Computed values

* hydroxylated monoclinic HfO2(-111), with 2.3 terminal OH and 2.3 bridging OH per nm², ordered monolayer of the silanetriol C12H28O3Si (O-H* + R-Si(OH)3 → O-Si(OH)2R* + H2O, R = dodecyl), 2.29 molecules per nm², 1 per cell: rev-vdW-DF2 (remark: this kind of calculation missed its lab check; such tilts were far too large; the silanes aren't cross-linked; protons moved, so the layer isn't quite the equation's product; includes a rearrangement of the surface) tilt angle of the tails relative to the surface normal 67 degrees
* rutile (titanium dioxide), point defect Ir$_\text{Ti}$, charge +2, spin 3/2, about D2h symmetry, nucleus: Ti with 6 O at 1.86 to 2.06 Å, 3.06 Å from the atom with the most spin, mean of 2 alike: HSE06 hybrid DFT (remark: not checked against measurements) ⁴⁷Ti quadrupolar coupling constant 11.1 MHz, nuclear quadrupole coupling asymmetry η 0.89
* the reaction MoO2Br2* → MoO2Br* + Br* on Mo(321) precovered with 16.2 B per nm², 1.11 nm² cell: harmonic transition-state theory on r²SCAN+rVV10//rev-vdW-DF2 (remark: the same calculation in rev-vdW-DF2 missed its lab check on clean surfaces' barriers; it may split as it lands; the search may have missed a lower arrangement of the layer; may be too fast, as any rise to the separated fragments isn't counted) log10 of the forward rate constant in s⁻¹ at 200 °C 9.0, log10 of the forward rate constant in s⁻¹ at 300 °C 9.6, log10 of the forward rate constant in s⁻¹ at 400 °C 10.1
* bilayer of BiTeBr (Te-Bi-Br from the bottom) in AbC BcA stacking, anion positions in capital letters, lowest atomic plane first: HSE06 on r²SCAN+rVV10 geometries (remark: not checked against measurements) valence band edge vs. the vacuum level above the top surface (at 0.24 of the way along Γ→K) -7.008 eV, VBM weight on layer 1 from the bottom 4 %, VBM weight on layer 2 from the bottom 96 %, CBM energy at the Γ point referenced to the top-surface vacuum level -5.550 eV, fraction of the CBM probability density in layer 1 from the bottom 94 %, fraction of the CBM probability density in layer 2 from the bottom 6 %
* initially bare Al(111), then modified (added O: 10.9 per nm²), recoil ejection of O from the surface, kick along the outward normal to the O atom, which has 3 O-Al bonds to the surface and lies 0.02 Å below the highest atom, 0.83 nm² cell at 0 K, one trajectory after a recoil of 10.81 eV: r²SCAN molecular dynamics magnetisation integrated within the O's atomic spheres at t = 4.82 fs 0.00 μ_B, magnetisation integrated within the O's atomic spheres at t = 10.29 fs 0.00 μ_B, magnetisation integrated within the O's atomic spheres at t = 15.91 fs 0.59 μ_B, magnetisation integrated within the O's atomic spheres at t = 24.4 fs 0.99 μ_B, magnetisation integrated within the O's atomic spheres at t = 34.61 fs 1.14 μ_B, magnetisation integrated within the O's atomic spheres at t = 44.48 fs 1.23 μ_B
* Al(Me-amd)Cl$_{2}$ on the Al/Sc-terminated Al$_{3}$Sc(111) surface, Me-amd: N,N'-dimethylacetamidinate: r²SCAN+rVV10//rev-vdW-DF2 (remark: the same calculation in rev-vdW-DF2 missed its lab check on binding energies; a pose with a barely broken bond is lower; some starts fell apart, so it may be short-lived) ΔG$_{ads}$ (harmonic approximation, 200 °C, 10 Pa) 0.01 eV, ΔG$_{ads}$ (harmonic approximation, 300 °C, 10 Pa) 0.31 eV
* HfSiO4 (I41/amd), Cu on Hf's site, charge +1, spin 2, about C1 symmetry, nucleus: O with 1 Si at 1.67 Å and 1 Hf at 2.15 Å, 2.94 Å from the atom with the most spin: r²SCAN on HSE06 geometries (remark: a lower, rearranged state exists) ¹⁷O quadrupolar coupling constant C$_{Q}$ -10.1 MHz, spin density integrated over the atom's Voronoi cell 0.640 electrons
* β-Si$_{3}$N$_{4}$(0001) with 6.0 NH$_{2}$/nm² and 6.0 NH/nm², band of the umbrella of CH3 bonded to C (6 modes per cell) at the reacting site after the step N-H* + Mo(NtBu)2(NMe2)2 → N-Mo(NtBu)2(NMe2)* + HNMe2, A$_{cell}$ = 1.5 nm²: DFT (PBEsol) (remark: not checked against measurements; the product may have lower forms) IR band intensity per simulation cell (electric field along the surface normal) 18 km/mol
* an O dangling bond (backed by one Si) with Cl in place of the O near the interface of SiO2 on Si0.75Ge0.25(110) strained to Si, 5.8 Å into the amorphous SiO2 from interface 1: r2SCAN meta-GGA (remark: one site in one model; shallow levels aren't counted) equilibrium defect charge state across the full band gap of Si$_{0.75}$Ge$_{0.25}$ 0.00 e
* interstitial boron at the Σ3 symmetric tilt grain boundary with (112) boundary plane and [1$\bar{1}$0] tilt axis in fluorite CoSi$_{2}$, solute coverage of one atom per 1.04 nm²: DFT (PBEsol) (remark: not checked against measurements; it's nearly two separate defects in one place) segregation energy from its most stable form, which pushes one Co off its site into an interstice, in bulk CoSi2 (negative if bound) (most stable site) -0.29 eV
* wurtzite AlN with C on 4.17% of the anion sites and O on 4.17% of the anion sites, stress-free, Al48C2N44O2 cell, lowest unconstrained path found for polarization reversal in 48 formula units: r²SCAN+rVV10 transition-state cell volume normalised by the number of cation sites 21.29 Å^3, c/a ratio at the saddle point 1.623, calculated E$_{g}$ (at the transition state) 3.88 eV
* α-cristobalite SiO2(101) with 4.9 single silanols per nm², reaction O-SiH2(NHtBu)* + OH → O-SiH2(OH)* + NHtBu (ligand's substitution by a radical; following O-H* + SiH2(NHtBu)2 → O-SiH2(NHtBu)* + tBuNH2; the grafted Si is bonded to one O of the surface), 1.63 nm² cell: r²SCAN+rVV10 r(Si-O), bond formed, in the product geometry 1.63 Å
* gas-phase dissociative ionization e⁻ + AlMe(NiPr2) → AlMe + NiPr2⁺ (rearranged) + 2 e⁻: CCSD(T)//ωB97X-D3(BJ) (remark: not checked against measurements) thermodynamic threshold (T = 0 K) 6.99 eV
* ordered Mg$_{0.5}$Zn$_{0.5}$O (Pmc2$_{1}$), point defect B$_\text{i}$, alloy with an ordered atomic arrangement: HSE06 + a hydrogenic model with r²SCAN's band mass (remark: a lower state may be missing; the host's gap may be too narrow; this method missed its lab check) (0/1+) donor level above the valence band 3.78 eV, (0/1+) donor level below the conduction band 0.08 eV
* aqueous-phase reaction between HF and Ge(GeH$_{3}$)$_{2}$(OGeH$_{3}$)$_{2}$ forming GeF(GeH$_{3}$)(OGeH$_{3}$)$_{2}$ and GeH$_{4}$, undissociated species, c = 1 mol/L, pure H2O as implicit solvent only: ωB97M-V/C-PCM//B3LYP-D4 (remark: checked against only a few measurements) ΔG at 25 °C -55.4 kJ mol⁻¹
* amorphous InGaO_x (In/Ga = 2/1), O atom (bonded to 2 In and 1 Ga; 3.83 Å from the defect) at an O vacancy holding one H (charge -1; as H on metal; the missing O was bonded to 1 In and 2 Ga; nearest metals Ga at 1.8 Å, Ga at 2.0 Å, In at 2.4 Å, Ga at 2.8 Å and In at 3.1 Å): LAK on r²SCAN geometries (remark: such values missed their lab check; a learned potential made the glass; it may ionize in a larger cell; metals trap two of the electrons, and in HSE06 such forms are almost never as stable as charge +1) ¹⁷O C_Q 5.53 MHz
* an O vacancy near the interface of ZrO2/SiO2 on Si(001), 1.7 Å into the amorphous SiO2 from interface 3, the second interface of SiO2 with ZrO2, at a site bonded to 2 Si, Fermi level at the VBM of Si, against O2 molecules: r2SCAN meta-GGA (remark: one site in one model; includes a wider rearrangement of the stack; not converged with the cell's size; not checked against measurements) formation energy for a defect charge of +2 6.36 eV
* amorphous In-Ga-Zn-O (In:Ga:Zn = 2:3:1), O atom (bonded to 2 In and 2 Ga; 2.61 Å from the defect) at interstitial H (charge -1; as H on metal; nearest metals Ga at 1.7 Å, In at 1.9 Å, Ga at 2.8 Å, Ga at 3.0 Å and Ga at 3.0 Å): r2SCAN meta-GGA (remark: not checked against measurements; a learned potential made the glass; usually not the lowest form at this charge; without the cell's charged background, about 0.2 eV higher per unit of positive charge; with the core hole its sign may differ) initial-state oxygen 1s core-electron binding energy minus its mean value in the film without defects 0.43 eV, change in the atom's initial-state O 1s binding energy on introducing the defect 0.13 eV
* wurtzite aluminum nitride, point defect Ca$_\text{Al}$, charge +1, spin 1, about Cs symmetry, nucleus: Ca with 5 N at 2.16 to 2.85 Å, part of the defect, 2.23 Å from the atom with the most spin: DD-PBE0 on HSE06 geometries (remark: the isotropic part lacks core polarization) isotropic hyperfine coupling constant a$_{iso}$ of ⁴³Ca -20.8 MHz, anisotropic ⁴³Ca hyperfine constant b (A∥ = a + 2b) 3.49 MHz
* amorphous GaZnO_x (Ga/Zn = 1/1), H atom (neighbours Ga at 1.66 Å (which has 3 O), Ga at 1.83 Å (3 O); nearest O at 2.61 and 2.65 Å) at an O vacancy holding one H (charge 0; as H on metal; the missing O was bonded to 3 Ga; nearest metals Ga at 1.6 Å, Ga at 2.0 Å, Ga at 2.1 Å, Zn at 3.2 Å and Zn at 3.3 Å): LAK on r²SCAN geometries (remark: not checked against measurements; a learned potential made the glass; it may ionize in a larger cell; this form is never the stable one in HSE06) Fermi contact term of the ¹H hyperfine interaction 103 MHz, principal value of A(¹H) with the smallest magnitude 89.0 MHz, intermediate-magnitude principal value of the ¹H hyperfine tensor 91.0 MHz, largest-magnitude principal value of the ¹H hyperfine tensor 129 MHz
* 4H-silicon carbide (P6$_{3}$mc), P$_\text{C}$–P$_\text{Si}$ center, 4H polytype, charge +1, spin 1/2, on the hexagonal site of C and the quasi-cubic site of Si, about Cs symmetry, nucleus: P with 3 Si at 2.15 to 2.17 Å and 1 P at 2.20 Å, part of the defect, 2.2 Å from the atom with the most spin: HSE06 hybrid DFT (remark: this charge is never the stable one; the isotropic part lacks core polarization) isotropic ³¹P hyperfine coupling constant 370 MHz, dipolar ³¹P hyperfine coupling T (A∥ = A$_{iso}$ + 2T) 21.2 MHz
* amorphous Al$_{2}$O$_{3}$ with 7.2 OH groups/nm², C atom (bonded to 2 H, N and C; one of 4 alike) of intact adsorbed Hf(NEtMe)4, θ = 0.45 nm⁻²: PBEsol ΔSCF on r²SCAN+rVV10 geometries (remark: its lab check passed, but had no case like this; one small patch, and a learned potential made the glass; the surface is metastable, as it has a lower form; at best metastable, as a reacted form is lower) C 1s core-level binding energy (CLBE, from the surface's pre-adsorption vacuum level, aligned to one measured peak) 290.55 eV
* single adatom of Cr on a one-layer-thick WS$_{2}$ sheet: DFT (PBEsol) (remark: the same calculation in r2SCAN+rVV10 missed its lab check on barriers; a closer site of lower spin may have been missed) hopping barrier along the easiest diffusion direction 0.286 eV
* InP (indium phosphide) (F$\bar{4}$3m), substitutional O on the P site at the P core of the undissociated 60° dislocation, Burgers vector 1/2⟨110⟩, line along ⟨110⟩, glide plane (111), core structure: glide set, with a 5/7 ring and a single period, one defect per 16.7 Å of line: r2SCAN meta-GGA distance between oxygen and its closest atom in the bulk, charge +1 2.35 Å, q_Löwdin(O), bulk, defect charge +1 -0.72 e